First-principles data

- melt-quenched amorphous WAlSi (atomic ratio W:Al:Si = 57:25:18): r²SCAN (remark: a learned potential made the glass) density 12.65 g/cc, mean coordination number (MCN) 12.2, bond length averaged over all bonds 2.788 Å, per-atom formation energy 0.124 eV atom⁻¹
- amorphous Ge15Te72Se13: r2SCAN+rVV10 (remark: a learned potential made the glass) density 5.364 g/cc, E 19.0 GPa, mean coordination number (MCN) 2.41, bond length averaged over all bonds 2.673 Å, per-atom formation energy 0.0408 eV atom⁻¹
- glassy GeSbTeSe (atomic ratio Ge:Sb:Te:Se = 11:25:37:27): r²SCAN (remark: a learned potential made the glass) static dielectric constant 33.6
- glassy Al–La–O–N (30 at.% Al, 14.8 at.% La, 31.5 at.% O and 23.8 at.% N): r2SCAN with HSE06's shift (remark: a learned potential made the glass) theoretical optical band gap Eg from the Tauc plot 3.86 eV, n(633 nm) 2.068
- glassy Hf–Lu–O (26.1 at.% Hf, 8.7 at.% Lu and 65.2 at.% O): r2SCAN+rVV10 (remark: a learned potential made the glass) density 9.401 g/cc, E 137 GPa, mean cation coordination number 6.26, bond length averaged over all bonds 2.132 Å, per-atom formation energy -3.74 eV atom⁻¹
- glassy Si–Sr–O (30.1 at.% Si, 4.9 at.% Sr and 65 at.% O): r²SCAN (remark: a learned potential made the glass) static dielectric constant 5.53
- amorphous Hf64Al36 oxynitride with 47% N: r²SCAN (remark: a learned potential made the glass) static dielectric constant 19.4
- glassy Si:H (73 at.% Si and 27 at.% H, ρ = 2.134 g/cm³): r²SCAN (remark: a learned potential made the glass) static dielectric constant 11.8
- glassy GeSbTeS (atomic ratio Ge:Sb:Te:S = 10:28:37:25): r²SCAN (remark: a learned potential made the glass) static dielectric constant 29.8
- glassy Ta–Ti–Si–O (20.9 at.% Ta, 6.9 at.% Ti, 2.1 at.% Si and 70.1 at.% O): r2SCAN with HSE06's shift (remark: a learned potential made the glass) theoretical optical band gap Eg from the Tauc plot 4.38 eV, n(633 nm) 2.131
- glassy Al–Si–La–O (19 at.% Al, 9.9 at.% Si, 9.1 at.% La and 62 at.% O): r²SCAN (remark: a learned potential made the glass) ΔE_form -3.243 eV atom⁻¹
- glassy GeSiTe (atomic ratio Ge:Si:Te = 32:10:58): r2SCAN+rVV10 (remark: a learned potential made the glass) density 5.093 g/cc, E 23.1 GPa, mean coordination number (MCN) 2.81, bond length averaged over all bonds 2.636 Å, per-atom formation energy 0.0501 eV atom⁻¹